Simulation summary

crystal  case  method  remark  shortest bond length Zn-O [Å]  longest bond length Zn-O [Å]  bond length Zn-O (to the adsorbate) [Å]
hydroxylated w-ZnO(10-10), 3.0 OH_t + 3.0 OH_b + 3.0 H2O per nm²  surface Zn atom (bonded to 4 O, and to O of the adsorbate; 1.4 Å below the adsorbate-free surface's top heavy atom) beside reacted HCOOH (split into CHO2 (on Zn) and H (on O)), surface concentration Γ = 0.75 nm⁻²  r2SCAN+rVV10  other products may be lower  1.98  2.06  2.24